Calculated properties

TASK on r2SCAN+rVV10 geometries gives a wurtzite-phase AlN(0001) film with top and bottom NbN(110) electrodes shorted together (8-cation-layer monodomain film, abrupt interfaces, NaCl-type NbN strained to match) (remark: not checked against measurements) an internal electric field along the film normal (positive along the polarization) of -4.8 MV/cm.
transition-state theory on rev-vdW-DF2//r2SCAN+rVV10 gives the ligand transfer F* + BCl3 → Cl* + BFCl2, which hands Cl to a top Zr atom (originally bonded to 6 F; already with 2 Cl in place of as many F) on β-phase ZrF4(100) (lateral cell area of 1.54 nm²) (remark: r2SCAN+rVV10 missed its lab check on barriers) a log10 of the pseudo-first-order rate constant in s⁻¹ per free site, from the gas at 1 Torr and 150 °C of -5.5, a log10 of the pseudo-first-order rate constant in s⁻¹ per free site, from the gas at 1 Torr and 250 °C of -4.2, a log10 of the pseudo-first-order rate constant in s⁻¹ per free site, from the gas at 1 Torr and 350 °C of -3.3, a log10 of the rate coefficient in s⁻¹ for crossing the activation barrier from the adsorbed state, 150 °C of 1.9, a log10 of the rate coefficient in s⁻¹ for crossing the activation barrier from the adsorbed state, 250 °C of 3.8 and a log10 of the rate coefficient in s⁻¹ for crossing the activation barrier from the adsorbed state, 350 °C of 5.1.
rev-vdW-DF2 predicts that NiI2(a) → NiI(a) + I(a) on NiAl(110)-Al/Ni has a Ni-I separation at the saddle point for the dissociating bond of 3.15 angstrom, a ν_imag of the transition state (magnitude, slab frozen) of 19 cm-1, a net Bader charge of the adsorbate at the transition state of -1.27 e and a zero-point energy correction to the forward activation energy of -0.01 eV.
DD-r2SCAN gives S_C in 4H-silicon carbide (at a hexagonal (h) C lattice site, total spin moment 0 μB in the +2 charge state and 1 μB in the +1 charge state) (remark: such values missed their lab check) an energy released on relaxing charge state +2 from the equilibrium geometry of charge state +1 to its own of 0.75 eV, a S (q = +2, from the q = +1 geometry) of 13, an effective phonon energy ħΩ in charge state +2, along the +2/+1 configuration coordinate of 56 meV, an effective phonon energy ħΩ in charge state +1, along the +2/+1 configuration coordinate of 46 meV and a full width at half maximum of the emission band at 0 K for hole capture at charge +1 of 0.53 eV.
r2SCAN meta-GGA predicts that (111) cleavage with Sb replacing Al atoms at the fracture plane in aluminum (Al) [Fm-3m] (Sb in the uncleaved crystal, Sb areal density 3.63 nm⁻², i.e. 1 per 4 primitive 2D cells, uncharged cell, interlayer spacing 2.30 Å at the cut) has a Sb Bader charge of -1.72 e, a shortest Sb-Al interatomic distance of 2.82 angstrom and an expansion perpendicular to the sheet of 0.17 angstrom.
RPBE//rev-vdW-DF2 gives atomic F adsorbed on Al-terminated γ-TiAl(110) (remark: the same calculation in rev-vdW-DF2 missed its lab check on binding energies) a Gibbs free energy change on adsorption (harmonic) at 200 °C and 10 Pa of -3.85 eV, a Gibbs free energy change on adsorption (harmonic) at 300 °C and 10 Pa of -3.64 eV and a Gibbs free energy change on adsorption (harmonic) at 400 °C and 10 Pa of -3.43 eV.
scalar-relativistic r2SCAN gives the sulfur–tin neutral-atom pair in isolation (most stable electronic state found within the spin-unrestricted approach) a ⟨S**2⟩ at r = 0.25 Å of 0.00, a ⟨S**2⟩ at r = 0.3 Å of 0.00, a ⟨S**2⟩ at r = 0.35 Å of 0.00, a ⟨S**2⟩ at r = 0.4 Å of 2.04, a ⟨S**2⟩ at r = 0.45 Å of 2.01 and a ⟨S**2⟩ at r = 0.5 Å of 2.01.
PBE0-D3(BJ)//ωB97X-D3(BJ) gives cleavage of the LuCl–Cl bond in gas-phase LuCl2 (remark: not checked against measurements) a bond dissociation energy D_0 of 4.55 eV.
transition-state theory on ωB97M-V//r2SCAN+rVV10 predicts that MoO2Cl2 adsorbed on a full inhibitor layer of benzotriazole (bound by benzotriazole + OH* → C6H4N3* + H2O; 2.1 per nm²) on a-SiO2 with an OH site density of 4.1 sites/nm² (lateral cell area: 1.45 nm²) (remark: not checked against measurements; one patch of a glass that a learned potential made; the slab has a lower form; with estimated vibrations) has an Arrhenius activation energy of molecular desorption at 400 °C of 1.05 eV, a log10 k_des (k_des in s⁻¹) for desorption of the intact molecule at 250 °C of 7.2, a log10 k_des (k_des in s⁻¹) for desorption of the intact molecule at 400 °C of 9.5 and a log10 k_des (k_des in s⁻¹) for desorption of the intact molecule at 550 °C of 10.9.
r2SCAN meta-GGA predicts that β-phase Ga2O3 (C2/m) at a doping level of 3.2×10²¹ cm⁻³ (In substituting for 8.33% of the Ga atoms) (neutral dopant in a periodic supercell, site coordinated by 6 O, undoped r2SCAN lattice parameters, without SOC) (remark: the same calculation in HSE06 missed its lab check) has a calculated bandgap shift upon doping, measured between the host-like band edges of 0.055 eV.
r2SCAN meta-GGA predicts that an H atom (neighbours Ga at 1.67 Å (which has 4 O), Ga at 1.81 Å (4 O); nearest O at 2.28 and 2.35 Å) at interstitial H (charge -1; as H on metal; nearest metals Ga at 1.7 Å, Ga at 1.8 Å, Ga at 2.5 Å, In at 2.8 Å and Ga at 3.2 Å) in amorphous InGaZnO4 (cooled at 270 K/ps) (remark: such values missed their lab check, which had only other elements; a learned potential made the glass; usually not the lowest form at this charge; includes a lasting rearrangement of the glass) has a ²H quadrupolar coupling constant (C_Q) of 0.053 MHz and a quadrupolar asymmetry parameter ηQ of 0.68.
HSE06 hybrid DFT gives a-Al2O3/a-In3GaZn2O8 interface with a nearby oxygen vacancy (interface 1, depth 6.8 Å into a-In3GaZn2O8, CN(Ga) = 1, CN(In) = 1, CN(Zn) = 2, Fermi energy at the a-In3GaZn2O8 VBM, molecular O2 as reference) (remark: one site in one model; includes a wider rearrangement of the stack; not converged with the cell's size; an unsure charge correction; a lower structure may be missing; not checked against measurements) a defect formation energy E_f for q = +2 of -1.55 eV.
r2SCAN+rVV10 predicts that acetic acid adsorbed on W(110) (clean surface) (lateral cell area: 1.13 nm²) (remark: the adsorbed molecule has a nearly broken bond) has a nearest-neighbor distance from the molecule's C to surface W of 2.20 angstrom, a nearest-neighbor distance from the molecule's O to surface W of 2.11 angstrom, a Δd_max(C–O)/d0 upon adsorption of 21 % and an adsorbate net charge from Bader analysis of -1.06 e.
DFT (PBEsol) gives CaZrO3 with the ilmenite structure (no external stress) (remark: not checked against measurements; the ilmenite-type cell's phonons weren't tested) a total energy with respect to the perovskite phase of 65.4 meV per formula unit.
optB88-vdW//rev-vdW-DF2 predicts that the bond scission of adsorbed CH3CCCCH3 that gives CH3CCCCH2* and H* on molybdenum (110) (remark: not checked against measurements) has a ΔE of reaction with adsorbates at infinite separation of -0.08 eV.
HSE06 hybrid DFT gives a C_Al-H_i pair in corundum (alumina) (charge -1, spin 1/2, about C1 symmetry, nucleus: O with 3 Al at 1.75 to 1.83 Å, 2.31 Å from the atom with the most spin) (remark: this charge is never the stable one) a local p-channel spin population (PAW-sphere projection) of 0.047 electrons.
r2SCAN+rVV10//rev-vdW-DF2 gives the Al-terminated Al3Ti(110) surface reaction Cp → cyclo[CCHCHCHCH] + H (all species adsorbed) (remark: not checked against measurements) a ΔE of reaction with adsorbates at infinite separation of 0.49 eV.
r2SCAN+SOC gives Ga3Pd7 [C2/m] (r2SCAN-relaxed structure, b < c < a) a ρλ (constant λ, from direction-averaged σ) of 19.3 ×10⁻¹⁶ Ω m².
r2SCAN meta-GGA predicts that an O atom (bonded to 2 In and 1 Zn; to 2 In and 2 Zn without the defect; 3.56 Å from the defect) at an O vacancy holding two H (charge +2; as one H on metal and a hydroxyl; the missing O was bonded to 3 In and 1 Zn; nearest metals In at 2.0 Å, Zn at 2.1 Å, In at 2.3 Å, In at 2.7 Å and Ga at 3.1 Å) in amorphous InGaZnO_x (In/Ga/Zn molar ratio 4/2/3) (remark: not checked against measurements; a learned potential made the glass; without the cell's charged background, about 0.2 eV higher per unit of positive charge; with the core hole its sign may differ) has an O 1s binding energy shift without final-state effects, relative to the O average in the defect-free film of -0.27 eV and an initial-state O 1s core-level binding energy shift relative to the same atom in the defect-free structure of -0.33 eV.
PBE0-D3(BJ) predicts that the gas-phase reaction W(vinyl)Cl5 → WCl5 + vinyl (remark: not checked against measurements; spin-orbit coupling is treated only roughly) has a DH_298 (bond dissociation enthalpy) of 135.4 kJ mol⁻¹ and a reaction entropy ΔSr (298 K, 1 bar) of 172 J/(mol K).
ωB97M-V/SMD//B3LYP-D4 with no outer waters gives [B(HPO4)(OH)2]− in water (trigonal planar, singlet, ligand bound by 1 phosphoryl O, protonated at phosphoryl O; ligand, in any protonation state: phosphate) an intrinsic atomic orbital (IAO) charge of the B atom of 0.98 e, an intrinsic atomic orbital (IAO) charge of the HPO4 ligand of -1.30 e, an average intrinsic atomic orbital (IAO) charge per OH ligand of -0.34 e and an IAO partial charge of the most positively charged hydrogen atom of 0.428 e.
PBEsol on rescaled r2SCAN geometries gives an excess fluorine atom in a-WN (averaged over cells, 50% occupancy of the most stable site in equilibrium with ideal F2 gas) (remark: not checked against measurements; a cell of the glass isn't fully settled; a learned potential made the glass) a log₁₀ P (gas pressure P in bar) at 25 °C of -75.5, a log₁₀ P (gas pressure P in bar) at 100 °C of -58.5 and a log₁₀ P (gas pressure P in bar) at 400 °C of -28.5.
r2SCAN meta-GGA predicts that an O atom (bonded to 2 In and 2 Zn; 3.13 Å from the defect) at interstitial H (charge -1; as H on metal; nearest metals Zn at 1.6 Å, In at 1.9 Å, Zn at 2.7 Å, Zn at 2.8 Å and Zn at 2.8 Å) in amorphous In-Zn-O with In:Zn = 1:2 (remark: not checked against measurements; a learned potential made the glass; the structure isn't a minimum in HSE06; usually not the lowest form at this charge; without the cell's charged background, about 0.2 eV higher per unit of positive charge; with the core hole its sign may differ) has an O 1s binding energy shift without final-state effects, relative to the O average in the defect-free film of 0.18 eV and an initial-state O 1s core-level binding energy shift relative to the same atom in the defect-free structure of 0.05 eV.
RPBE on rev-vdW-DF2 geometries predicts that single Ta atom on freestanding 1H-TaS2 monolayer with one S vacancy in the top S layer (remark: the same calculation in r2SCAN+rVV10 missed its lab check) has a binding strength at the deepest site, measured from the isolated atom (positive if bound) of 6.05 eV, an ETS − E_free atom for penetration through the sheet of -3.83 eV, an energy of the lowest-energy site referenced to the adatom on the pristine sheet of 0.33 eV and an energy at the through-sheet saddle point with respect to an adatom on the defect-free sheet of 2.55 eV.